wz-AlN with a cation-site Sc concentration of 25%, (0001) layer biaxially strained by -2%, one quasi-random Al36Sc12N48 structure, one polar domain; DFT-LDA (remark: not checked against measurements); piezoelectric coefficient e33 1.83 C m⁻²; piezoelectric coefficient e31 -0.82 C m⁻²; piezoelectric coefficient e15 -0.44 C m⁻²; piezoelectric stress constant e31,f of a clamped thin film -1.71 C m⁻²
wz-GaN with a cation-site La concentration of 8.33%, (0001) layer biaxially strained by +2%, one quasi-random Ga44La4N48 structure, one polar domain; DFT-LDA (remark: not checked against measurements); piezoelectric coefficient e33 1.24 C m⁻²; piezoelectric coefficient e31 -0.34 C m⁻²; piezoelectric coefficient e15 -0.27 C m⁻²; piezoelectric stress constant e31,f of a clamped thin film -0.72 C m⁻²
wurtzite GaN with B on 4.17% of the cation sites, stress-free, one quasi-random Ga46B2N48 cell, single domain; DFT (r2SCAN) (remark: not checked against measurements); piezoelectric coefficient e33 0.67 C m⁻²; piezoelectric coefficient e31 -0.38 C m⁻²; piezoelectric coefficient e15 -0.25 C m⁻²; piezoelectric stress constant e31,f of a clamped thin film -0.54 C m⁻²
Si-doped wurtzite Al0.75Sc0.25N with Si on 6.25% of cation sites and charge-compensating vacancies on 2.08% of cation sites, fully relaxed, single Al32Sc12Si3N48 SQS, single domain; DFT (PBEsol) (remark: not checked against measurements); piezoelectric coefficient e33 2.36 C m⁻²; piezoelectric coefficient e31 -0.61 C m⁻²; piezoelectric coefficient e15 -0.29 C m⁻²; piezoelectric stress constant e31,f of a clamped thin film -1.88 C m⁻²
wurtzite GaN with Lu on 33.3% of the cation sites, (0001) film at +3% biaxial strain, one quasi-random Ga32Lu16N48 cell, single domain; DFT (PBEsol) (remark: not checked against measurements); piezoelectric coefficient e33 2.57 C m⁻²; piezoelectric coefficient e31 -0.47 C m⁻²; piezoelectric coefficient e15 -0.11 C m⁻²; piezoelectric stress constant e31,f of a clamped thin film -2.01 C m⁻²
polar orthorhombic (Pca21) HfO2 with La on 12.5% of the cation sites and compensating vacancies on 3.12% of the O sites, with the dopants clustered on neighbouring sites, stress-free, Hf28La4O62 cell, single domain, axis 1 the long one and 3 along the polarization as counted from fluorite; DFT (PBEsol) (remark: not checked against measurements; the polar phase is strongly distorted; functionals disagree widely); piezoelectric coefficient e33 -0.73 C m⁻²
polar orthorhombic (Pca21) Hf0.5Zr0.5O2 with Ce on 12.5% of the cation sites, (001) film at -2% biaxial strain, one quasi-random Hf14Zr14Ce4O64 cell, single domain, axis 1 the long one and 3 along the polarization as counted from fluorite; DFT (r2SCAN) (remark: not checked against measurements); piezoelectric coefficient e33 -0.75 C m⁻²; piezoelectric coefficient e31 -0.80 C m⁻²; piezoelectric coefficient e32 -1.50 C m⁻²; piezoelectric coefficient e15 0.01 C m⁻²; piezoelectric coefficient e24 0.79 C m⁻²
layer-ordered wurtzite AlN with B on 8.33% of cation sites, all in every second (0001) cation layer, Al44B4N48 supercell, zero stress, monodomain; DFT-LDA (remark: not checked against measurements); piezoelectric coefficient e33 1.62 C m⁻²; piezoelectric coefficient e31 -0.63 C m⁻²; piezoelectric coefficient e15 -0.29 C m⁻²; piezoelectric stress constant e31,f of a clamped thin film -1.13 C m⁻²